Ba2PtAuAl4 in Amm2, (010) surface, 6.4 Å film | HSE | calculated E_gap 0.00 eV
triclinic ordered MgPbSe1.5Te0.5(010) in #1, 8.3 Å thick | HSE | calculated E_gap 1.95 eV
MgGaAs in C2, (001) surface, 7.5 Å film | r²SCAN | calculated E_gap 0.00 eV
tetragonal Sc4ZrCu5(101) in #123, 12.6 Å thick | GGA-PBEsol | calculated E_gap 0.00 eV
ScAgGa in Immm, (100) surface, 8.9 Å film | r²SCAN | calculated E_gap 0.00 eV
trigonal NiCuSn2(11-20) in #164, 8.0 Å thick | GGA-PBEsol | calculated E_gap 0.00 eV
tetragonal Ti5AlPb2(101) in #140, 9.3 Å thick | HSE | calculated E_gap 0.00 eV
trigonal Co2AuCu3Sn6(11-20) in #149, 7.0 Å thick | HSE | calculated E_gap 0.00 eV
monoclinic AuAsTe4(010) in #12, 6.3 Å thick | HSE | calculated E_gap 0.24 eV
hexagonal Ti3Ta3GeSi2 in #189 | HSE | calculated E_gap 0.00 eV
hexagonal Ti4SnN2O(11-20) in #187, 7.6 Å thick | HSE | calculated E_gap 0.00 eV
tetragonal Cs2AgCuBr6 in #139 | HISS+SOC | calculated E_gap 0.96 eV
HfPtNiZn in I-4m2, (100) surface, 7.9 Å film | HSE | calculated E_gap 0.00 eV
monoclinic In6Ga3BP4As6 in #5 | HSE | calculated E_gap 0.95 eV
orthorhombic CdTe(001) in #62, 15.3 Å thick | sX-LDA | calculated E_gap 1.56 eV; vs experiment: bulk CdTe (F-43m): band gap 1.45 eV (298 K)
rocksalt VN | HSE | calculated E_gap 0.00 eV; vs experiment: band gap 0 eV (NaCl type, a metal, no gap)
monoclinic ordered CdI1.5Br0.5 in #6 | HSEsol | calculated E_gap 3.24 eV
monoclinic VPt2S3Se3 in #8, 2D slab, number of layers: 1 | HSE06+D3(BJ) | calculated E_gap 1.09 eV
rhombohedral Co2AgCu(11-20) in #166, 3.9 Å thick | HSE | calculated E_gap 0.00 eV
Zr2Ni2Sb, (100) film, about 10 Å thick (on the ordered crystal's own axes), with Cu for the outermost Ni | HSE | calculated E_gap 0.00 eV
Bi3Te4 in C2/m | LDA | calculated E_gap 0.00 eV
AgHg2InSe2S2 in Fmm2 | LDA (remark: doubtful: the gap is so narrow that the bands may be crossed or inverted) | calculated E_gap 0.02 eV
CoCuAl2 in Fm-3m, (110) surface, 10.2 Å film | GGA-PBEsol | calculated E_gap 0.00 eV
tetragonal ordered Mg0.2Cd0.8Se(100) in #82, 19.1 Å thick | HSE | calculated E_gap 1.37 eV